Calculated properties

1. amorphous In-Ga-Zn oxide (In:Ga:Zn = 2:1:1), Ga atom (bonded to 5 O; 3.41 Å from the defect) at interstitial H (charge -1; as H on metal; nearest metals In at 1.7 Å, In at 2.1 Å, Zn at 2.5 Å, In at 3.2 Å and In at 3.4 Å): r²SCAN (remark: not checked against measurements; a learned potential made the glass; usually not the lowest form at this charge; includes a lasting rearrangement of the glass; without the cell's charged background, about 0.2 eV higher per unit of positive charge; with the core hole its sign may differ) initial-state Ga 1s binding-energy shift (relative to its element's mean in the defect-free film) -0.01 eV, initial-state Ga 1s binding-energy shift (relative to the same atom without the defect) 0.05 eV
2. the reaction cyclo[C(CH2CH2)CH(O)CHCHCHCH]* + O* → cyclo[C(CH2CH)CH(O)CHCHCHCH]* + OH* on Ru(10-11): rev-vdW-DF2 (remark: not checked against measurements) reaction energy (each species adsorbed separately) 0.23 eV
3. GaEt3 adsorbed on amorphous InGaZnO4 with 6.9 OH per nm², 0.86 intact molecules per nm²: RPBE-D3//r2SCAN+rVV10 (remark: not checked against measurements; one small patch, and a learned potential made the glass; the surface is metastable, as it has a lower form) adsorption energy (negative if bound) -1.21 eV
4. isolated neutral Na–Mg diatomic system, different orbitals for different spins, lowest state found: scalar-relativistic r2SCAN net number of unpaired spins (2.4 Å apart) 1, net number of unpaired spins (2.6 Å apart) 1, net number of unpaired spins (2.8 Å apart) 1, net number of unpaired spins (3 Å apart) 1
5. H_S in free-standing monolayer 1T-PtS2: HSE (remark: such sites, shapes and spins missed their lab check) distance from the H atom to its nearest neighbour, Pt (charge -1) 1.56 Å, Bader charge of the H atom (charge -1) -0.03 e
6. cleavage by aqueous HF of the Si–N bond of SiF2-NH in cyclic SiF2NH(SiH2NH)2, a cluster model for silicon nitride, 3 additional explicit H₂O, etchant at 1 mol L⁻¹, associative reaction path: r2SCAN-D4/SMD//B3LYP-D4 (remark: this method missed its lab check) Gibbs energy of the reactant complex relative to the separated reactants (25 °C) 28.4 kJ/mol, Gibbs energy of the first transition state relative to the separated reactants (Si-F forms and H transfer, 25 °C) 45.5 kJ/mol, Gibbs energy of the first intermediate relative to the separated reactants (adduct, 25 °C) 13.4 kJ/mol, Gibbs energy of the second transition state relative to the separated reactants (2 H transfers, 25 °C) 23.0 kJ/mol, Gibbs energy of the second intermediate relative to the separated reactants (adduct, 25 °C) -14.4 kJ/mol, Gibbs energy of the third transition state relative to the separated reactants (Si-O forms, 25 °C) 9.4 kJ/mol
7. amorphous SiO2 with 4.1 OH/nm², reaction [C4H10O3P]* + Mo(PhEt)2 → [C4H10O3P]Mo(PhEt)* + PhEt (Mo(PhEt)2 = bis(ethylbenzene)molybdenum) at a full inhibitor layer of butylphosphonic acid (bound by BuPO3H2 + OH* → PC4H10O3* + H2O; 3.4 per nm²), less one molecule per cell,, surface cell area 1.45 nm²: HSE06-D3(BJ)//r2SCAN+rVV10 (remark: not checked against measurements; one patch of a glass that a learned potential made; the slab has a lower form) reaction energy (from the separated reactants to the separated products) 2.50 eV
8. CSi (P6_3mc, No. 186), cleavage fracture on (0001) planes, polytype: 4H, atomic plane spacing at cut: 1.89 Å, terminations: Si on one face, C on the other: r²SCAN rigid separation energy (at a rigid opening of 1.05 Å) 4.962 J/m², rigid separation energy (at a rigid opening of 1.4 Å) 6.236 J/m², rigid separation energy (at a rigid opening of 1.9 Å) 6.994 J/m², rigid separation energy (at a rigid opening of 2.6 Å) 7.344 J/m², rigid separation energy (at a rigid opening of 3.6 Å) 7.470 J/m²
9. Si(100)(2×1) with 0.5 ML OH and 0.5 ML H paired on each dimer, with OH confined to one side of the row, Cl atom (in Cl2MoO2; bonded to Mo; accepting an H bond from O; one of 2 alike) of reacted MoO2Cl2 (inserted into a surface Si-Si bond), θ = 0.85 nm⁻²: PBEsol ΔSCF on r2SCAN+rVV10 geometries (remark: not checked against measurements; other products may be lower; less sure, as electrons probably drifted into a level that the hole pulls down) core-level Cl 2p3/2 binding-energy shift (relative to Cl bonded to Mo in gaseous MoO2Cl2) -3.69 eV
10. wurtzite GaN co-doped with Li (8.33% of cation sites) and Nb (8.33% of cation sites), no applied stress, one SQS realization with cell contents Ga40Li4Nb4N48, uniformly poled (one domain): DFT-LDA (remark: not checked against measurements) elastic constant C11 305 GPa, elastic constant C12 131 GPa, elastic constant C13 96 GPa, elastic constant C33 290 GPa, elastic constant C44 79 GPa
11. bixbyite In2O3 (Ia-3, No. 206), Ni_In center, charge -1, spin 1, on the In site with 6 O at a mean 2.18 Å, about S6 symmetry, nucleus: Ni with 6 O at 2.15 Å, part of the defect and with the most spin: r2SCAN on HSE06 geometries (remark: transition-metal guests' couplings missed their lab check; much of the isotropic part may be the PAW potential's error; the orbital term is left out, and may be large) isotropic ⁶¹Ni hyperfine coupling a 64.1 MHz
12. an N vacancy near the interface of Si3N4 on Si(001), 0.2 Å into the amorphous Si3N4 from interface 2, at a site bonded to 3 Si: HSE (remark: one site in one model; one charge is only metastable; a nearby site is lower; a lower state of another sort isn't counted; this method missed its lab check; includes rebonding) mass-weighted displacement ΔQ between the charge states (+2/+1) 12.2 amu^½ Å